First-principles data

We ran r2SCAN meta-GGA on an In atom (with a share of the trapped electrons; neighbours O at 2.07, 2.19, 2.19, 2.23 and 2.41 Å; nearest metal In at 2.84 Å; 3.82 Å from the defect) at an O vacancy holding one H (charge -1; as H on metal; the missing O was bonded to 2 In and 1 Zn; nearest metals In at 1.9 Å, In at 2.0 Å, In at 2.6 Å, Ga at 3.2 Å and Ga at 3.3 Å) in amorphous InGaZnO4 (cooled at 270 K/ps) (remark: not checked against measurements; a learned potential made the glass; metals trap two of the electrons, and in HSE06 such forms are almost never as stable as charge +1; includes a lasting rearrangement of the glass; without the cell's charged background, about 0.2 eV higher per unit of positive charge; with the core hole its sign may differ) and found that its In 1s binding energy shift without final-state effects, relative to the In average in the defect-free film is -0.23 eV and its initial-state indium 1s core-electron binding energy minus that of the same atom without the defect is -0.13 eV.